{"formula": "fully oxygen-covered TiN(111), with the O adatoms extending the N sublattice and a third of them carrying H", "case": "surface O atom (bonded to 3 Ti, and to Hf of the adsorbate; level with the adsorbate-free surface's top heavy atom) beside the adsorbed product of the step O-H* + Hf(NMe2)4 → O-Hf(NMe2)3* + HNMe2, surface coverage 1.08 nm⁻²", "xc": "r2SCAN+rVV10", "remark": "an idealized termination; the product may have lower forms", "d(O–Ti) [Å]": 2.11, "interatomic distance of the O-Hf bond (substrate to adsorbate) [Å]": 2.08}